{"formula": "interstitial H in amorphous InGaZnO₄ (cooling rate of 3 × 10¹² K/s)", "case": "168-atom sample no. 2", "xc": "r²SCAN", "remark": "a learned potential made the glass; not checked against measurements", "mean ΔE over all O sites (reference: most stable form found), charge +1 [eV]": 0.80, "standard deviation of the energy over all O sites, charge +1 [eV]": 0.35}
{"formula": "H interstitial in amorphous Ga₂O₃", "case": "180-atom sample no. 3", "xc": "r²SCAN", "remark": "a learned potential made the glass; not checked against measurements", "mean ΔE over all O sites (reference: most stable form found), charge +1 [eV]": 0.92, "standard deviation of the energy over all O sites, charge +1 [eV]": 0.43}
{"formula": "hydrogen interstitial (H_i) in a-In-Ga-Zn-O with In:Ga:Zn = 5:1:3", "case": "168-atom sample no. 4", "xc": "r²SCAN", "remark": "a learned potential made the glass; not checked against measurements", "mean ΔE over all O sites (reference: most stable form found), charge +1 [eV]": 0.90, "standard deviation of the energy over all O sites, charge +1 [eV]": 0.36}
{"formula": "interstitial H in amorphous In-Zn oxide (In:Zn = 1:5)", "case": "150-atom sample no. 3", "xc": "r²SCAN", "remark": "a learned potential made the glass; not checked against measurements", "mean ΔE over all O sites (reference: most stable form found), charge +1 [eV]": 0.78, "standard deviation of the energy over all O sites, charge +1 [eV]": 0.36}
{"formula": "hydrogen interstitial (H_i) in a-In-Ga-Zn-O with In:Ga:Zn = 1:1:2", "case": "162-atom sample no. 4", "xc": "r²SCAN", "remark": "a learned potential made the glass; not checked against measurements", "mean ΔE over all O sites (reference: most stable form found), charge +1 [eV]": 0.98, "standard deviation of the energy over all O sites, charge +1 [eV]": 0.35}
{"formula": "oxygen vacancy in amorphous indium–gallium–zinc oxide (In:Ga:Zn atomic ratio 2:1:2)", "case": "161-atom sample no. 1", "xc": "r²SCAN", "remark": "a learned potential made the glass; not checked against measurements", "mean O-site energy relative to the most stable form identified, over all O sites, +2 charge state, local relaxations only [eV]": 1.52, "standard deviation of the energy over all O sites at charge +2, each only locally relaxed [eV]": 0.70}
{"formula": "hydrogen interstitial (H_i) in a-In-Ga-Sn-O with In:Ga:Sn = 4:1:1", "case": "155-atom sample no. 1", "xc": "r²SCAN", "remark": "a learned potential made the glass; not checked against measurements", "mean ΔE over all O sites (reference: most stable form found), charge +1 [eV]": 0.94, "standard deviation of the energy over all O sites, charge +1 [eV]": 0.48}
{"formula": "hydrogen interstitial (H_i) in a-In-Ga-Zn-O with In:Ga:Zn = 1:1:4", "case": "156-atom sample no. 2", "xc": "r²SCAN", "remark": "a learned potential made the glass; not checked against measurements", "mean ΔE over all O sites (reference: most stable form found), charge +1 [eV]": 0.92, "standard deviation of the energy over all O sites, charge +1 [eV]": 0.44}
{"formula": "oxygen vacancy in amorphous indium–gallium–zinc oxide (In:Ga:Zn atomic ratio 2:1:1)", "case": "171-atom sample no. 4", "xc": "r²SCAN", "remark": "a learned potential made the glass; not checked against measurements", "mean O-site energy relative to the most stable form identified, over all O sites, +2 charge state, local relaxations only [eV]": 1.29, "standard deviation of the energy over all O sites at charge +2, each only locally relaxed [eV]": 0.61}
{"formula": "H interstitial in an amorphous In-Ga mixed oxide (In:Ga = 1:5 by moles of metal)", "case": "180-atom sample no. 4", "xc": "r²SCAN", "remark": "a learned potential made the glass; not checked against measurements", "mean ΔE over all O sites (reference: most stable form found), charge +1 [eV]": 0.87, "standard deviation of the energy over all O sites, charge +1 [eV]": 0.41}
{"formula": "hydrogen interstitial (H_i) in a-In-Ga-Zn-O with In:Ga:Zn = 2:2:1", "case": "168-atom sample no. 3", "xc": "r²SCAN", "remark": "a learned potential made the glass; not checked against measurements", "mean ΔE over all O sites (reference: most stable form found), charge +1 [eV]": 0.88, "standard deviation of the energy over all O sites, charge +1 [eV]": 0.44}
{"formula": "hydrogen interstitial (H_i) in a-In-Ga-Zn-O with In:Ga:Zn = 10:1:1", "case": "177-atom sample no. 6", "xc": "r²SCAN", "remark": "a learned potential made the glass; not checked against measurements", "mean ΔE over all O sites (reference: most stable form found), charge +1 [eV]": 0.82, "standard deviation of the energy over all O sites, charge +1 [eV]": 0.38}
{"formula": "V_O in a-Ga-Zn-O (Ga:Zn = 5:1)", "case": "174-atom sample no. 4", "xc": "r²SCAN", "remark": "a learned potential made the glass; not checked against measurements", "mean O-site energy relative to the most stable form identified, over all O sites, +2 charge state, local relaxations only [eV]": 1.42, "standard deviation of the energy over all O sites at charge +2, each only locally relaxed [eV]": 0.71}
{"formula": "H interstitial in an amorphous In-Ga mixed oxide (In:Ga = 3:1 by moles of metal)", "case": "180-atom sample no. 8", "xc": "r²SCAN", "remark": "a learned potential made the glass; not checked against measurements", "mean ΔE over all O sites (reference: most stable form found), charge +1 [eV]": 1.05, "standard deviation of the energy over all O sites, charge +1 [eV]": 0.42}
{"formula": "hydrogen interstitial (H_i) in a-In-Ga-Zn-O with In:Ga:Zn = 3:2:1", "case": "174-atom sample no. 8", "xc": "r²SCAN", "remark": "a learned potential made the glass; not checked against measurements", "mean ΔE over all O sites (reference: most stable form found), charge +1 [eV]": 0.72, "standard deviation of the energy over all O sites, charge +1 [eV]": 0.38}
{"formula": "H interstitial in an amorphous In-Zn mixed oxide (In:Zn = 2:1 by moles of metal)", "case": "168-atom sample no. 2", "xc": "r²SCAN", "remark": "a learned potential made the glass; not checked against measurements", "mean ΔE over all O sites (reference: most stable form found), charge +1 [eV]": 0.86, "standard deviation of the energy over all O sites, charge +1 [eV]": 0.41}
{"formula": "interstitial H in amorphous In-Zn oxide (In:Zn = 1:2)", "case": "156-atom sample no. 2", "xc": "r²SCAN", "remark": "a learned potential made the glass; not checked against measurements", "mean ΔE over all O sites (reference: most stable form found), charge +1 [eV]": 1.00, "standard deviation of the energy over all O sites, charge +1 [eV]": 0.35}
{"formula": "H interstitial in an amorphous In-Ga mixed oxide (In:Ga = 1:1 by moles of metal)", "case": "180-atom sample no. 1", "xc": "r²SCAN", "remark": "a learned potential made the glass; not checked against measurements", "mean ΔE over all O sites (reference: most stable form found), charge +1 [eV]": 0.95, "standard deviation of the energy over all O sites, charge +1 [eV]": 0.44}
{"formula": "interstitial H in amorphous In-Ga oxide (In:Ga = 1:2)", "case": "180-atom sample no. 5", "xc": "r²SCAN", "remark": "a learned potential made the glass; not checked against measurements", "mean ΔE over all O sites (reference: most stable form found), charge +1 [eV]": 0.85, "standard deviation of the energy over all O sites, charge +1 [eV]": 0.37}
{"formula": "H interstitial in an amorphous In-Ga mixed oxide (In:Ga = 2:1 by moles of metal)", "case": "180-atom sample no. 1", "xc": "r²SCAN", "remark": "a learned potential made the glass; not checked against measurements", "mean ΔE over all O sites (reference: most stable form found), charge +1 [eV]": 0.97, "standard deviation of the energy over all O sites, charge +1 [eV]": 0.38}
{"formula": "hydrogen interstitial (H_i) in a-In-Ga-Zn-O with In:Ga:Zn = 3:1:1", "case": "168-atom sample no. 6", "xc": "r²SCAN", "remark": "a learned potential made the glass; not checked against measurements", "mean ΔE over all O sites (reference: most stable form found), charge +1 [eV]": 0.93, "standard deviation of the energy over all O sites, charge +1 [eV]": 0.40}
{"formula": "H interstitial in an amorphous Ga-Zn mixed oxide (Ga:Zn = 1:2 by moles of metal)", "case": "156-atom sample no. 5", "xc": "r²SCAN", "remark": "a learned potential made the glass; not checked against measurements", "mean ΔE over all O sites (reference: most stable form found), charge +1 [eV]": 0.82, "standard deviation of the energy over all O sites, charge +1 [eV]": 0.33}
{"formula": "hydrogen interstitial (H_i) in a-In-Ga-Zn-O with In:Ga:Zn = 1:2:1", "case": "171-atom sample no. 5", "xc": "r²SCAN", "remark": "a learned potential made the glass; not checked against measurements", "mean ΔE over all O sites (reference: most stable form found), charge +1 [eV]": 0.66, "standard deviation of the energy over all O sites, charge +1 [eV]": 0.32}
{"formula": "H interstitial in an amorphous In-Zn mixed oxide (In:Zn = 1:3 by moles of metal)", "case": "153-atom sample no. 6", "xc": "r²SCAN", "remark": "a learned potential made the glass; not checked against measurements", "mean ΔE over all O sites (reference: most stable form found), charge +1 [eV]": 1.07, "standard deviation of the energy over all O sites, charge +1 [eV]": 0.43}